r2SCAN+rVV10 run on isolated B adatom on Rh(100) (remark: the saddle lies beneath the surface; the program warned about an electronic state) finished: nearest Rh neighbor distance in the transition-state geometry of the most favorable hop = 1.90 Å, saddle-point height over the outermost atom of the clean surface, lowest-energy hopping path = -0.37 Å, Bader charge at the transition state of the lowest-barrier hop = 0.38 e, absolute Hirshfeld spin moment of the adatom at the saddle point of the easiest hop = 0.00 μB